GaIn4LuN6 [#12] / r2SCAN / harmonic average of the effective mass of holes over crystal directions: 0.402 m0